First-principles data

When an ordered alloy with B substituting for 1 of 2 Al atoms in AlN [P63mc] (wurtzite, neutral AlBN2 cell (Cm), whole (0001) planes of B, shear on the (10-10) plane in the [-12-10] direction, other stresses relaxed) is calculated with r2SCAN (remark: the cell distorts with no load, and only one orientation of that was followed; B has broken a bond, so the cell is no longer wurtzite), the distance between the Al-N neighbours that the load stretches most (at 0% shear strain) is 1.906 Å, the distance between the Al-N neighbours that the load stretches most (at 1.4% shear strain) is 1.910 Å, the distance between the Al-N neighbours that the load stretches most (at 3.5% shear strain) is 1.915 Å, the distance between the Al-N neighbours that the load stretches most (at 7% shear strain) is 1.924 Å, the distance between the Al-N neighbours that the load stretches most (at 10.5% shear strain) is 1.932 Å and the distance between the Al-N neighbours that the load stretches most (at 12.2% shear strain) is 1.935 Å.